{"compound": "V4Ta2O9", "space_group": "P-3c1", "method": "r²SCAN+U", "calculated band gap including spin-orbit coupling [eV]": 1.58}